Calculated properties

Within DFT-HSE06, Bi on Al's site in rhombohedral LaAlO3 (net spin 0 μB at charge +2 and 1 μB at charge +1) (remark: one charge is never the lowest (negative U); such values missed their lab check) is found to have a full width at half maximum of the emission band at 0 K for electron capture at charge +2 of 0.75 eV and a PL FWHM (0 K, hole capture, initial charge +1) of 0.65 eV.

Within DFT-r2SCAN, a F-for-O substitution adjacent to interstitial H (F_O–H_i) in wurtzite beryllium oxide in P63mc, No. 186 (charge -2, Cs symmetry, local vibrational mode: the highest of 3) is found to have a fraction of the mode's kinetic energy localized on the defect's H atom of 0.97 and a tilt of the defect H atom's oscillation direction away from the c-axis of 90 °.

Mg on Al's site next to a vacancy of O in theta-Al2O3 in C2/m (charge 0, spin 1/2, on the O site with 3 Al at a mean 1.83 Å and the Al site with 6 O at a mean 1.93 Å, about C1 symmetry, nucleus: O with 3 Al at 1.77 to 1.85 Å, 3.42 Å from the atom with the most spin) was studied in r2SCAN on HSE06 geometries (remark: this charge is never the stable one; in a test radical the isotropic part was over 25% off the all-electron value), where its ¹⁷O isotropic hyperfine coupling constant equals -18.2 MHz and its A_dip(¹⁷O) (A∥ = A_iso + 2A_dip) equals -3.15 MHz.

P at the Σ19 (331)[1-10] symmetric tilt grain boundary in fcc Cu (substituting for Cu 1.1 Å from the boundary plane, one solute atom per 1.11 nm²) was studied in DFT-r2SCAN (remark: this method missed its lab check), where its energy of the segregated solute minus that of the solute on a substitutional site in bulk Cu equals -0.43 eV.

Within rev-vdW-DF2, the reaction AlCpI2* → AlCpI* + I* on Al/Co-terminated CoAl(110) (remark: this method missed its lab check; close to its periodic image, so may depend on the cell's size) is found to have an energy of the activated complex relative to the reactant in the gas phase of -3.76 eV.

the aqueous cleavage of the Si-N bond of SiF3-N(CH3)SiH3 (a cluster model of SiCN) by H3PO4 (3 further explicit waters, etchant at 1 mol/L, associative path) was studied in r2SCAN-D4/SMD//B3LYP-D4 (remark: this method missed its lab check; rough, as its top isn't a saddle; ωB97M-V's Si-N barriers are far below those from measured etch rates), where its Gibbs energy of activation at 25 °C taken as the largest increase from the reactants or any preceding minimum equals 42.9 kJ/mol and its base-10 logarithm of the per-bond Eyring rate in s⁻¹ at 25 °C and an etchant concentration of 1 mol L⁻¹ equals 5.3.

Within DFT-r2SCAN, a Na-for-Ga substitution (Na_Ga) in gallium nitride (charge -2, C3v symmetry, local vibrational mode: the highest of 7, mostly of atoms other than the defect's Na, 2-fold degenerate) (remark: may lie within the host's longitudinal optical band) is found to have a kinetic energy distribution (KED) fraction for the most strongly contributing of 3 N atoms located 2.19 Å from the defect Na of 0.27, a mode kinetic energy fraction on N at 2.19 Å from the defect Na atom (2nd highest value among 3 such neighbors) of 0.26, a fractional contribution to the mode's kinetic energy from the 3rd largest contributor of 3 nitrogen atoms 2.19 Å from the defect's sodium of 0.21 and a fraction of the mode's kinetic energy on one N atom 2.20 Å from the defect Na atom of 0.04.

A Si-for-Ga substitution adjacent to a Ga-site vacancy (Si_Ga–V_Ga) in gallium phosphide (charge +1, spin 3/2, about Cs symmetry, nucleus: P with 3 Ga at 2.34 to 2.37 Å, 3.92 Å from the atom with the most spin, mean of 2 alike) was studied in PBEsol on HSE06 geometries (remark: the ground state is unsure; not a gapped ground state in this method; the isotropic part lacks core polarization; in a test radical the isotropic part was over 25% off the all-electron value), where its ³¹P Fermi contact hyperfine constant equals 109 MHz and its axial hyperfine parameter b of phosphorus-31 (with A∥ = a + 2b) equals 49.4 MHz.

A Zn atom (bonded to 5 O at 1.97 to 2.14 Å) in a-InGaZnO (In:Ga:Zn = 1:3:6) (pristine, quenched model 5) was studied in r2SCAN with semicore states (remark: such values missed their lab check; a learned potential made the glass), where its ⁶⁷Zn C_Q equals 6.6 MHz.

Within DFT-HSE06, a Ga-for-Si substitution adjacent to a S-for-O substitution (Ga_Si–S_O) in α-quartz silica in P3221, No. 154 (charge 0, spin 1/2, about C1 symmetry, nucleus: S with 1 Si at 2.12 Å and 1 Ga at 2.34 Å, part of the defect and with the most spin) (remark: the isotropic part lacks core polarization) is found to have a ³³S A-tensor eigenvalue with the smallest absolute value of -62.1 MHz, a ³³S HFC tensor principal component (intermediate in magnitude) of -63.6 MHz and a ³³S principal hyperfine coupling constant of largest magnitude of 186 MHz.

gaseous RhH(CH3O)(EtCp) was studied in ωB97X-D3(BJ), where its total dipole moment equals 3.34 D.

Within DFT-HSE06, vanadium on Mo's site in free-standing monolayer MoSi2N4 (remark: depends on the cell's size; the carrier is lower when delocalised; such values missed their lab check) is found to have a transition level ε(1+/0) measured from the VBM of -0.29 eV, a donor ionization energy (1+/0) of 2.57 eV and a defect level ε(+1/0) with respect to the vacuum level of -6.08 eV.

Within RPBE//r2SCAN+rVV10, the etch step (*Ge)(*GeH)2Ge• + CCl4(g) → (*Ge)(*GeH)2GeCl + CCl3(g) (the dangling bond taking Cl from CCl4) on H-terminated Ge(110) (one H per surface Ge atom) (in-plane cell area of 1.36 nm²) (remark: r2SCAN+rVV10 missed its lab check on barriers; semilocal DFT tends to lower or remove radicals' barriers) is found to have an energy barrier from the adsorbed reactants to the transition state of 0.05 eV, a ΔETS vs. isolated reactants of 0.23 eV, an energy barrier for the back reaction from the adsorbed product complex of 0.78 eV and an overall activation barrier including desorption (largest uphill energy difference from any state to a later one) of 0.23 eV.

a perfect crystal of fcc Ag (pulled normal to (111) at 0 K with the lateral lattice held and no shear, in its smallest cell, which allows no slip, tension positive) was studied in DFT-PBEsol, where its normal stress at 0% strain equals 0.0 GPa, its normal stress at 3% strain equals 4.8 GPa, its normal stress at 6% strain equals 8.6 GPa, its normal stress at 9% strain equals 11.4 GPa, its normal stress at 12% strain equals 13.4 GPa and its normal stress at 15% strain equals 14.6 GPa.

the elementary step Al(C2H5)Cl2* → Al(C2H5)Cl* + Cl* at the Al/Ru-terminated (110) surface of RuAl was studied in rev-vdW-DF2 (remark: this method missed its lab check; the saddle is mainly another motion than the bond's breaking), where its barrier height from the adsorbed reactant to the transition state equals 0.25 eV and its energy of the activated complex relative to the reactant in the gas phase equals -2.12 eV.

Cu diffusion via vacancies in zirconium disilicide in Cmcm, No. 63 (Zr-site substitution with a V_Zr partner, c < a < b setting) was studied in optB86b-vdW on r2SCAN geometries (remark: the same calculation in r2SCAN missed its lab check), where its Q at fixed vacancy concentration equals 3.24 eV.